Within r2SCAN ΔSCF, a metal with a share of the trapped electrons at an O vacancy (charge 0) in non-crystalline InGaZnO4 formed by cooling at 3 kelvin per picosecond (remark: not checked against measurements; a learned potential made the glass; some sites may ionize in a larger cell; some sites include a lasting rearrangement of the glass) is found to have an In 3d core-level shift (CLS) averaged over 22 In sites and referenced to the mean In binding energy in the defect-free film of -0.31 eV, an In 3d XPS binding-energy shift from the element's average in the defect-free film (lowest of 22 sites occupied by In) of -0.81 eV, an In 3d core-level shift (CLS) from the mean In 3d BE of the defect-free film, maximum across the 22 sites that are In of 0.28 eV, a 1σ scatter in ΔEB(In 3d) over 22 sites where the atom is In of 0.29 eV, an average In 3d binding energy shift of the 4 In atoms coordinated by 3 O, with respect to the In average in the defect-free film of -0.20 eV and an average In 3d binding energy shift of the 9 In atoms coordinated by 4 O, with respect to the In average in the defect-free film of -0.30 eV.
An In atom (neighbours O at 2.07, 2.08, 2.35 and 2.41 Å; H at 1.81 Å; nearest metal In at 3.22 Å; 1.81 Å from the defect) at an O vacancy with one H 2.8 Å away (charge -1; as H on metal; the missing O was bonded to 2 In and 1 Zn; the metals nearest to the vacant site are In at 1.8 Å, Zn at 1.9 Å, In at 2.5 Å, Zn at 2.7 Å and In at 3.6 Å) in amorphous InZnO_x (In/Zn = 5/1) was studied in HSE06 ΔSCF on r2SCAN geometries (remark: not checked against measurements; a learned potential made the glass; it may ionize in a larger cell; metals trap two of the electrons, and in HSE06 such forms are almost never as stable as charge +1; without the cell's charged background, about 0.2 eV higher per unit of positive charge), where its EB(In 3d) − ⟨EB(In 3d, defect-free film)⟩ equals 0.05 eV.
An In atom (neighbours O at 2.12, 2.13, 2.15, 2.29, 2.29 and 2.31 Å; nearest metal Ga at 2.96 Å) in amorphous InGaO_x (In/Ga = 1/1) (pristine structure from quench run 8) was studied in r2SCAN ΔSCF (remark: not checked against measurements; a learned potential made the glass), where its EB(In 3d) − ⟨EB(In 3d, defect-free film)⟩ equals 0.11 eV.
An In atom (neighbours O at 2.11, 2.11, 2.14, 2.15 and 2.28 Å; nearest metal Zn at 3.05 Å; 2.43 Å from the defect) at an O vacancy (charge +2; the missing O was bonded to 2 In and 2 Zn; nearest metals In at 2.4 Å, In at 2.4 Å, Zn at 2.5 Å, Zn at 2.5 Å and Zn at 2.8 Å) in amorphous In-Zn oxide (In:Zn = 1:2) was studied in HSE06 ΔSCF on r2SCAN geometries (remark: not checked against measurements; a learned potential made the glass; includes a lasting rearrangement of the glass; without the cell's charged background, about 0.2 eV higher per unit of positive charge), where its EB(In 3d) − ⟨EB(In 3d, defect-free film)⟩ equals 0.39 eV.
An In atom (with a share of the trapped electrons; neighbours O at 2.08, 2.12, 2.17 and 2.59 Å; nearest metal In at 3.03 Å; 1.7 Å from the defect) at an O vacancy (charge 0; the missing O was bonded to 2 In, 1 Ga and 1 Zn; nearest metals In at 1.7 Å, In at 1.9 Å, Zn at 2.6 Å, Ga at 3.2 Å and Ga at 3.3 Å) in In-Ga-Zn oxide (amorphous, 5:1:3 metal atomic ratio) was studied in LAK ΔSCF on r2SCAN geometries (remark: not checked against measurements; a learned potential made the glass), where its EB(In 3d) − ⟨EB(In 3d, defect-free film)⟩ equals -0.29 eV.
Within HSE06 ΔSCF on r2SCAN geometries, an In atom (neighbours O at 2.03, 2.04, 2.05 and 2.10 Å; nearest metal Ga at 3.14 Å; 2.17 Å from the defect) at an O vacancy (charge +2; the missing O was bonded to 3 In; nearest metals In at 2.2 Å, In at 2.3 Å, In at 2.4 Å, Ga at 3.6 Å and Ga at 3.8 Å) in amorphous In-Ga oxide (In:Ga = 3:1) (remark: not checked against measurements; a learned potential made the glass; includes a lasting rearrangement of the glass; without the cell's charged background, about 0.2 eV higher per unit of positive charge) is found to have an EB(In 3d) − ⟨EB(In 3d, defect-free film)⟩ of 0.61 eV.
An In atom (with a share of the trapped electrons; neighbours O at 2.08, 2.16 and 2.19 Å; H at 2.24 Å; nearest metal Zn at 2.56 Å; 1.97 Å from the defect) at an O vacancy with one H 3.7 Å away (charge -1; as H on metal; the missing O was bonded to 2 In and 2 Zn; the metals nearest to the vacant site are Zn at 1.8 Å, In at 2.0 Å, Zn at 2.3 Å, In at 2.7 Å and In at 3.4 Å) in In-Ga-Zn oxide (amorphous, 5:1:6 metal atomic ratio) was studied in HSE06 ΔSCF on r2SCAN geometries (remark: not checked against measurements; a learned potential made the glass; it may ionize in a larger cell; metals trap two of the electrons, and in HSE06 such forms are almost never as stable as charge +1; without the cell's charged background, about 0.2 eV higher per unit of positive charge), where its EB(In 3d) − ⟨EB(In 3d, defect-free film)⟩ equals -0.81 eV.
An In atom (neighbours O at 2.10, 2.12, 2.16 and 2.21 Å; H at 1.90 Å; nearest metal In at 3.28 Å; 1.9 Å from the defect) at interstitial H (charge -1; as H on metal; nearest metals In at 1.9 Å, In at 2.0 Å, In at 2.8 Å, In at 3.0 Å and In at 3.3 Å) in non-crystalline In2O3 was studied in LAK ΔSCF on r2SCAN geometries (remark: not checked against measurements; a learned potential made the glass; usually not the lowest form at this charge; without the cell's charged background, about 0.2 eV higher per unit of positive charge), where its EB(In 3d) − ⟨EB(In 3d, defect-free film)⟩ equals -0.34 eV.
Within HSE06 ΔSCF on r2SCAN geometries, an In atom (with a share of the trapped electrons; neighbours O at 2.09, 2.23, 2.31 and 2.49 Å; nearest metal Ga at 3.34 Å; 3.39 Å from the defect) at interstitial H (charge -1; as a hydroxyl; nearest metals Ga at 2.6 Å, In at 2.7 Å, In at 2.7 Å, In at 2.8 Å and Ga at 3.0 Å) in amorphous InGaO_x (In/Ga = 2/1) (remark: not checked against measurements; a learned potential made the glass; it may ionize in a larger cell; metals trap two of the electrons, and in HSE06 such forms are almost never as stable as charge +1; without the cell's charged background, about 0.2 eV higher per unit of positive charge) is found to have an EB(In 3d) − ⟨EB(In 3d, defect-free film)⟩ of -1.29 eV.
Within r2SCAN ΔSCF, an In atom (with a share of the trapped electrons; neighbours O at 2.12, 2.20, 2.21 and 2.34 Å; nearest metal Ga at 2.69 Å; 4.77 Å from the defect) at interstitial H (charge -1; as a hydroxyl; nearest metals Ga at 2.3 Å, In at 2.5 Å, Ga at 2.5 Å, In at 2.6 Å and In at 2.9 Å) in In-Ga-Zn oxide (amorphous, 3:2:1 metal atomic ratio) (remark: not checked against measurements; a learned potential made the glass; metals trap two of the electrons, and in HSE06 such forms are almost never as stable as charge +1; includes a lasting rearrangement of the glass; without the cell's charged background, about 0.2 eV higher per unit of positive charge) is found to have an EB(In 3d) − ⟨EB(In 3d, defect-free film)⟩ of -0.05 eV.
An In atom (with a share of the trapped electrons; neighbours O at 2.18, 2.21, 2.24 and 2.31 Å; nearest metal In at 2.81 Å; 2.14 Å from the defect) at an O vacancy holding one H (charge -1; as H on metal; the missing O was bonded to 3 In and 1 Zn; nearest metals In at 1.9 Å, In at 2.1 Å, In at 2.6 Å, Zn at 2.7 Å and In at 2.9 Å) in amorphous InZnO_x (In/Zn = 2/1) was studied in r2SCAN ΔSCF (remark: not checked against measurements; a learned potential made the glass; it may ionize in a larger cell; metals trap two of the electrons, and in HSE06 such forms are almost never as stable as charge +1; without the cell's charged background, about 0.2 eV higher per unit of positive charge), where its EB(In 3d) − ⟨EB(In 3d, defect-free film)⟩ equals -0.28 eV.